Computed values

## Cs₂Tl₂Cl₃F₃ (R3m), neutral thallium monovacancy (site 2 of 2), 30 atoms per supercell, pure elements as reference
r²SCAN results
remark: doubtful: it includes the strain energy of another functional's geometry
defect formation enthalpy ΔH_f: 3.61 eV

## Hf₃ZrO₈ (I4̄2m), neutral hafnium self-interstitial, 24-atom simulation cell
AM05 results
theoretical maximum bandgap in the neighbourhood of the Fermi energy: 1.619 eV
theoretical E_LUMO − E_HOMO: 0.538 eV

## Ti₃SeS₂ (Cm)
GGA-PBEsol results
formation energy from the elements: -1.50 eV atom⁻¹

## GaAl₄P₅ (Imm2), neutral antisite phosphorus on the aluminum sublattice (site 2 of 2), 30 atoms per supercell, pure elements as reference
GGA-PBE results
defect formation enthalpy ΔH_f: 2.98 eV

## SnGeSe4, sheet
r2SCAN+D3(BJ) results
electron affinity (EA): 5.61 eV

## W₄GaS₈(001) (F4̄3m), film thickness 9.8 Å
PET-MAD-S 1.6 (machine-learned potential) results
surface formation energy: 0.54 J/m2

## InAlSbAs(112̄0) (P3m1), film thickness 6.6 Å
vdW-DF-C09 results
valence band maximum below the vacuum level: 5.06 eV

## YInTeSe(112̄0) (R3m), film thickness 8.4 Å
GGA-PBEsol results
surface formation energy: 0.55 J/m2

## CrTiCN (R3m), W substituting for Ti, under +2% of biaxial strain in the (0001) plane, 14.3% W
GGA-PBE results
remark: not the ground state
density of electronic states g(E) within roughly 0.4 eV on either side of the Fermi level: 0.500 states/eV per atom
spin polarisation near the Fermi level: 33.83 %
M_tot per cell: 13.96 μB
highest spin moment of any atom: 1.994 μB

## L12 Fe3Pt (Pm-3m), (111) surface, 6.5 Å film
GGA-PBE results
net magnetic moment μ: 2.25 μB/atom

## MoCrS₂Se₂ (P3m1)
rev-vdW-DF2 results
theoretical E_LUMO − E_HOMO: 0.040 eV

## 4H-silicon carbide(101̄0) (P6₃mc), H-terminated 10.7 Å slab
HSE results
valence band maximum below the vacuum level: 5.61 eV

## ThCr₂Si₂ (I4/mmm), tantalum dopant on a thorium site, 1 out of 5
GGA-PBEsol results
density of electronic states g(E) within roughly 0.4 eV on either side of the Fermi level: 0.836 states/eV per atom
M_tot per cell: 0.000 μB
highest spin moment of any atom: 1.844 μB

## Nb₃Ga₂(100) (P4/mbm), film thickness 6.9 Å
GGA-PBEsol results
WF: 4.26 eV

## ScIn₂AlN₄ (C2/m), neutral scandium monovacancy, 32 atoms per supercell, pure elements as reference
r²SCAN results
remark: doubtful: it includes the strain energy of another functional's geometry
defect formation enthalpy ΔH_f: 9.24 eV

## TiSiC₂(112̄0) (P3m1), film thickness 9.7 Å
HSEsol results
valence band maximum below the vacuum level: 4.70 eV

## HfTiSi₂C₄ (P3m1)
GGA-PBE results
atomic volume: 12.5 A^3/atom

## Mn₃AlC (Pm3̄m), boron dopant on a carbon site, with 25% boron
PW91 results
density of electronic states g(E) within roughly 0.4 eV on either side of the Fermi level: 0.836 states/eV per atom
spin polarisation near the Fermi level: -29.66 %
M_tot per cell: 15.87 μB
highest spin moment of any atom: 1.355 μB

## In3PAs2 (P3m1), (11-20) surface, 4.3 Å film
GGA-PBEsol results
average nearest-neighbor distance: 2.541 Å
distance between the top and bottom atomic planes of the slab: 2.786 Å
smallest interatomic separation: 2.485 Å

## MgAl2H8 (P-3m1)
PET-MAD-S 1.6+D3(BJ) (machine-learned potential) results
atomic volume: 12.1 A^3/atom

## Al₃PAsSb (Cm), neutral antisite phosphorus on the antimony sublattice, 36 atoms per supercell, pure elements as reference
GGA-PBE results
remark: doubtful: it includes the strain energy of another functional's geometry
defect formation enthalpy ΔH_f: -1.07 eV

## rutile germanium dioxide(100) (P4₂/mnm), film thickness 4.5 Å
SevenNet-l3i5 (machine-learned potential) results
surface formation energy: 0.75 J/m2

## In₄PAs₃ (I4̄2m), neutral arsenic monovacancy (site 2 of 2), 32-atom simulation cell
GGA-PBE results
theoretical maximum bandgap in the neighbourhood of the Fermi energy: 0.232 eV
theoretical E_LUMO − E_HOMO: 0.000 eV

## PtNiSi2 (Pmn21), (100) surface, 10.6 Å film
GGA-PBE results
theoretical E_g: 0.00 eV